RPBE//rev-vdW-DF2 predicts that CH2CH2I on CH2CHCH2-precovered Ir(111) (2.9 CH2CHCH2/nm²) (cell cross-section 1.03 nm^2) (remark: the same calculation in rev-vdW-DF2 missed its lab check on clean surfaces; the layer rearranges into a higher form than its reference, and a lower one may exist) has a formation energy (against CH4(g), HI(g) and H2(g)) of 3.19 eV and a change in adsorption energy from the clean surface (positive if weaker) of 1.40 eV. r2SCAN+rVV10 gives the band of the Si-As stretch of AsH2 bonded to Si (mixed with the motion of the slab's own bonds; one mode per cell) at the reacting site after the step AsH3(g) → AsH2* + H* (at the two atoms of one dimer (bare Si and bare Sn)) on clean (2 × 1) Si(001) surface (supercell cross-section 2.4 nm²) (remark: the product may have lower forms) a mean length of the stretching bonds of 2.380 Å and a Cartesian force constant between the bond's two atoms (along the bond) of 8.2 eV/Å². harmonic transition-state theory on optB88-vdW//rev-vdW-DF2 gives AlH(CH3)2* → AlH(CH3)* + CH3* on CH3-precovered (7.9 nm⁻²) Al/Rh-terminated RhAl(110) (cell cross-section 1.01 nm^2) (remark: the same calculation in rev-vdW-DF2 missed its lab check on clean surfaces' barriers; the surface itself rearranges; the layer rearranges into a higher form than its reference, and a lower one may exist) a log10 of the forward rate constant in s⁻¹ (200 °C) of -4.4, a log10 of the forward rate constant in s⁻¹ (300 °C) of -1.9, a log10 of the forward rate constant in s⁻¹ (400 °C) of -0.1, a log10 of the backward rate constant in s⁻¹ (300 °C, per site at unit coverages) of 5.0 and a log10 of the reaction probability per collision from the gas (300 °C, if the layer doesn't block it) of -13.9. PBEsol on HSE06 geometries gives Hf on Al's site next to Zn on Al's site in α-Al2O3 (space group R-3c) (charge +1, spin 1/2, about C1 symmetry, nucleus: O with 3 Al at 1.82 to 1.94 Å and 1 Zn at 1.92 Å, 3.09 Å from the atom with the most spin) (remark: HSE06, which gave the structure, may spread the hole too far) an isotropic ¹⁷O hyperfine coupling a of -3.45 MHz, an axial ¹⁷O hyperfine coupling b (A∥ = a + 2b) of -10.2 MHz, a quadrupole coupling eQVzz/h of ¹⁷O of 2.54 MHz and a net spin on the atom (in its Voronoi cell) of 0.062 electrons. PBEsol ΔSCF on r2SCAN+rVV10 geometries predicts that a Y atom (in C10H10Y; bonded to 10 C, and to 2 O of the surface) of the adsorbed product of the step O-H* + YCp3 → O-Y(C5H5)2* + CpH on α-cristobalite SiO2(101) with 4.9 single silanols per nm² (coverage 0.61 per nm²) (remark: its lab check passed, but had no case like this; its calibration, in a metal, may not carry over; the product may have lower forms; less sure for a transition metal in a compound) has a core-level Y 3d5/2 binding energy (from the vacuum level of the adsorbate-free surface, calibrated to one measured line) of 162.19 eV. r2SCAN ΔSCF predicts that V_S in zinc-blende ZnS (space group F-43m) (charge -2, atom: Zn with 1 Zn at 2.41 Å and 3 S at 2.44 to 2.72 Å, 1.9 Å from the defect) (remark: such values missed their lab check, which had only other elements) has a core-level Zn 2p binding-energy shift (relative to the perfect crystal) of -1.41 eV, an initial-state part of the Zn 2p shift (relative to the perfect crystal) of -1.20 eV and a final-state (screening) part of the Zn 2p shift (relative to the perfect crystal) of -0.21 eV. rev-vdW-DF2 gives the reaction AlI3* → AlI2* + I* on Al-terminated θ-CuAl2(001) precovered with 2.2 acac per nm² (1.83 nm² cell, acac: acetylacetonate) (remark: this method missed its lab check on clean surfaces' barriers; the layer has a lower arrangement that the search missed; the surface itself rearranges; the layer rearranges into a higher form than its reference, and a lower one may exist) an energy of the transition state relative to the gas-phase reactant of -1.17 eV. HSE06 (partly with r2SCAN force constants) + T-matrix and Boltzmann transport predicts that Ti_Ga in zinc-blende GaAs (q = -1, S = 2/2, without phonon–carrier scattering, n_def = 1×10²⁰ cm⁻³) (remark: the same calculation in r2SCAN missed its lab check on dopants that give free carriers; the defect's scattering is probably a little low; leaves out scattering by the defect's spin or reorientation; from a small supercell, whose images affect the defect strongly) has a mean phonon-defect scattering rate (0.5 THz) of 0.046 ns⁻¹, a mean phonon-defect scattering rate (1 THz) of 0.90 ns⁻¹, a mean phonon-defect scattering rate (1.5 THz) of 7.7 ns⁻¹, a mean phonon-defect scattering rate (2 THz) of 47 ns⁻¹, a mean phonon-defect scattering rate (3 THz) of 26 ns⁻¹ and a mean phonon-defect scattering rate (4 THz) of 3.1 ns⁻¹. r²SCAN predicts that an O atom (bonded to 1 In and 3 Zn; 3.57 Å from the defect) at an O vacancy with one H 2.4 Å away (charge -1; as H on metal; the missing O was bonded to 1 In, 1 Ga and 2 Zn; the metals nearest to the vacant site are Zn at 1.5 Å, Zn at 1.6 Å, In at 2.0 Å, Ga at 3.0 Å and Ga at 3.6 Å) in amorphous In-Ga-Zn-O (In:Ga:Zn = 1:1:2) (remark: such values missed their lab check; a learned potential made the glass; it may ionize in a larger cell; metals trap two of the electrons, and in HSE06 such forms are almost never as stable as charge +1; includes a lasting rearrangement of the glass) has a quadrupole coupling C_Q of ¹⁷O of -1.41 MHz and a field-gradient asymmetry η of 0.56. r2SCAN+rVV10 gives NH2 adsorbed on bare rutile GeO2(110) (coverage 0.93 per nm², intact) (remark: not checked against measurements; depends on the slab's thickness) an adsorption energy (negative if bound) of -1.70 eV. r2SCAN+rVV10//rev-vdW-DF2 gives CH3OH* dissociation to CH3O* + H* on C2H5/Ru(10-15) with 5.9 C2H5 species/nm² (cell cross-section 1.35 nm^2) (remark: not checked against measurements; the layer rearranges into a higher form than its reference, and a lower one may exist; the layer rearranges into a lower form than its reference; the layer has a lower arrangement that the search missed; the search may have missed a lower arrangement of the layer) a reaction energy (each species adsorbed separately) of -0.45 eV. HSE06 on r2SCAN geometries predicts that the Si recoil in Si2N2O (sinoite structure, c < b < a, PKA bonded to 3 N and 1 O, 200-atom cell, 0 K, recoil along [-0.32 1 -0.84], 36° from the nearest bond direction, impact parameter 1.0 Å to the O atom 3.6 Å ahead, single trajectory at E_PKA = 61.6 eV) (remark: not checked against measurements) has a potential energy over the perfect crystal's (at the trajectory's highest frame) of 47.01 eV. r²SCAN predicts that hexagonal ZnO (space group P6_3mc) (WZ structure, constant hydrostatic P = 4 GPa, tension ∥ [2-1-10], other σij relaxed, σ and ε referenced to the hydrostatic state at P) has a transverse strain (along [0001], at 15% tensile strain) of -5.9 %, a transverse strain (along [0001], at 15.4% tensile strain) of -6.1 %, a transverse strain (along [0001], at 15.8% tensile strain) of -6.3 % and a transverse strain (along [0001], at 17.5% tensile strain) of -7.7 %. HSE06 gives the Si_N–Si_N complex in β-Si3N4 (charge -1, spin 1/2, on the N site with 3 Si at a mean 1.73 Å and the N site with 3 Si at a mean 1.73 Å, about C1 symmetry, nucleus: Si with 4 Si at 2.17 to 2.25 Å, part of the defect, 3.31 Å from the atom with the most spin) (remark: this charge is never the stable one) a net spin on the atom (in its Voronoi cell) of 0.006 electrons and a net d spin on the atom (in its PAW sphere) of 0.001 electrons. rev-vdW-DF2//r2SCAN+rVV10 gives a neutral P atom on N's site in AlN(0001) covered with H (one top atom in four left bare, the rest capped with H, 1.00 nm² cell) (remark: r2SCAN+rVV10 missed its lab check) a segregation energy from the sixth atomic layer to the fourth atomic layer (negative if favourable) of -0.50 eV. RPBE on r2SCAN+rVV10 geometries gives a shorted capacitor of polar (Pca21) Hf0.5Zr0.5O2 (001) between N-ended TiN(111) electrodes (10 cation planes thick, ordered alloy, rock-salt TiN strained to fit the film, abrupt single-domain model, polarization counted from cubic fluorite) (remark: the same calculation in r2SCAN+rVV10 missed its lab check; an electrode reconstructed; includes any change in the interface's bonding) a change in the electron barrier on polarization switching (pointing away from the electrode minus toward it) of -1.57 eV.